trigonal InB₃N₂As₂ (P3m1) was studied in r2SCAN meta-GGA, where its ρ equals 5.448 g/cm^3, its mean distance to the closest neighbouring atom equals 1.789 Å, its lattice parameter a equals 3.246 Å, its lattice parameter c equals 10.86 Å and its average first-shell bond length around the B site equals 1.787 Å.
rhombohedral SrClBr (R-3m) (+1% equibiaxial strain in (11-20)) was studied in GGA-PBEsol, where its theoretical min. direct gap equals 4.788 eV.
L12 ZrRh₃ (+1.2% equibiaxial strain in (111)) was studied in r2SCAN meta-GGA, where its DOS near E_F (about ±0.2 eV) equals 0.831 states/eV per atom, its mean Fermi speed equals 4.591 10⁵ m/s, its energy difference ΔE with respect to the unstrained lattice equals 6.387 meV atom⁻¹ and its mean biaxial stress (tension positive) equals 5.418 GPa.
Within r2SCAN+D3(BJ)-ATM, HfZr3Cu2 (P4mm) is found to have an E_form of -0.14 eV per atom.
Within DFT-LDA, orthorhombic SrLuCuS₃ (Cmcm) is found to have a theoretical min. direct gap of 1.326 eV.
hexagonal Zr₂ZnC (P6₃/mmc) was studied in SevenNet-0 (machine-learned potential), where its elastic stiffness constant C44 equals 39.77 GPa and its Poisson's ratio from the Hill-averaged bulk and shear moduli equals 0.339.
NaCl-type SrSe (-3.6% equibiaxial strain in (001)) was studied in AM05, where its theoretical min. direct gap equals 2.484 eV. In experiments on unstrained SrSe (NaCl structure, Fm-3m), the smallest direct gap is 4.47 eV (2 K, at X).
orthorhombic GaS (Pnnm) (+2% strain along [100], no Poisson relaxation) was studied in HSE06 hybrid DFT, where its theoretical band-gap energy equals 2.53 eV. When unstrained GaS (β) is measured, the band gap is 2.5 eV (indirect).
rhombohedral SrBi₂Ga₂O₇ (R32) (keeping the SrBi₂Al₂O₇ lattice) was studied in r2SCAN meta-GGA, where its theoretical min. direct gap equals 3.680 eV.
TaIrRhAl (R3m) was studied in MACE-MPA-0 (machine-learned potential), where its maximum zone-centre vibrational frequency of the computational cell equals 274.2 1/cm.
Within r2SCAN meta-GGA, monoclinic CaPb₂Br₅Cl (Cm) is found to have a lowest zone-centre optic mode frequency (negative when imaginary) of 28.01 1/cm, a one-third of the trace of the high-frequency dielectric tensor of 3.907 and a polarization-averaged long-wavelength refractive index of 1.977.
tetragonal NbTiZnIn (P4mm) was studied in GGA-PBEsol, where its room-temperature resistivity equals 17.5 μΩ cm.
Within PET-MAD-S 1.6 (machine-learned potential), RaNiBr6 (R-3m) (on the lattice of RaPdBr6) (remark: without LO-TO splitting) is found to have a highest-frequency Γ mode without LO–TO splitting of 254 1/cm.
Within M06-2X, Mg3Zn5S5Te3 (P3m1) is found to have a theoretical min. direct gap of 3.752 eV.
tetragonal TiRh₂Al₃ (P4/mmm) (+1.5% equibiaxial strain in (001)) was studied in r2SCAN meta-GGA (remark: without LO-TO splitting), where its highest-frequency Γ mode without LO–TO splitting equals 401 1/cm.
Within GGA-PBEsol, hexagonal SrCu₃Si₂ (P6/mmm) is found to have an E_form of -0.21 eV per atom.
Within GGA-PBEsol, cubic Na₂PdH₆ (Fm-3m) (under uniaxial strain of +1% in the [001] direction) is found to have a theoretical band-gap energy of 2.68 eV.
PbGeS2Se2 (C2/m) was studied in vdW-DF2, where its volume equals 26.5 A^3/atom.
Within r2SCAN meta-GGA, orthorhombic ZnTiO₃ (Cmc2₁) is found to have a total (electronic + ionic) dielectric constant of 119.1. Experiment gives ZnTiO3 (R-3) a static permittivity of 21 (ceramic, microwave frequency).
Within r2SCAN meta-GGA, K2BeGeTe4 (I-4) (+3% biaxial strain in the (001) plane) (remark: without LO-TO splitting) is found to have a highest-frequency Γ mode without LO–TO splitting of 412 1/cm.
zinc blende InP (F-43m) (under uniaxial strain of +1.6% in the [110] direction) was studied in HSE06 hybrid DFT, where its theoretical band-gap energy equals 1.27 eV. In experiments on unstrained InP (F-43m), the band gap is 1.42 eV.
tetragonal CaNiSn (P4/nmm) (keeping the CaNiGe lattice) was studied in PET-OMat-S (machine-learned potential) (remark: without LO-TO splitting), where its highest-frequency Γ mode without LO–TO splitting equals 250 1/cm.
Within r2SCAN+SOC, TiRh7 (Fm-3m) (+2% biaxial strain in the (001) plane) is found to have a DOS near E_F (about ±0.2 eV) of 0.891 states/eV per atom, an energy difference ΔE with respect to the unstrained lattice of 13.78 meV atom⁻¹ and a mean biaxial stress (tension positive) of 7.707 GPa.
tetragonal Ba₂ScO₄ (I4/mmm) was studied in SevenNet-0 (machine-learned potential), where its lowest zone-centre optic mode frequency (negative when imaginary) equals 76.76 1/cm.